| Compound | Space group | Case | Method | Remark | Result |
|---|---|---|---|---|---|
| NTi2 | P4_2/mnm | interstitial I diffusion, I at the maximum of the energy profile for [001] diffusion, with 6 Ti and 6 N as neighbors | r2SCAN | - | net Bader charge of iodine -0.83 e; QTAIM atomic basin volume of I 22.0 Å³ |
| bare Pd(111) | - | ordered monolayer of the phosphonic acid C10H6F17O3P (R-PO(OH)2 → RPO3H* + ½ H2, R = 1H,1H,2H,2H-perfluorodecyl), 3.05 molecules per nm², 1 per cell | optB88-vdW on rev-vdW-DF2 geometries | not checked against measurements; r2SCAN+rVV10's magnetism here may be an artefact; noisy by about 0.05 eV | work function of the bare surface 5.59 eV |
| Al3Nb | I4/mmm | Y diffusion by exchange with a vacancy, Al-site substitutional–vacancy pair, vacancy also on the Al site | RPBE on r2SCAN geometries | not checked against measurements; activation energies built on it missed their lab check | E_m in the (001) plane 1.60 eV; upper-bound activation energy for migration in three dimensions 2.21 eV; E_saddle,max (solute hops) − E_min (solute–vacancy pair) 1.60 eV |
| clean RuO2(110) | - | ordered monolayer of the phosphonic acid C4H11O3P (R-PO(OH)2 → RPO3H* + H*, R = butyl, H* on a surface anion), areal density 5.1 nm⁻², 2-molecule supercell | optB88-vdW on rev-vdW-DF2 geometries | not checked against measurements; r2SCAN+rVV10's magnetism here may be an artefact; noisy by about 0.05 eV | work function of the bare surface 5.75 eV |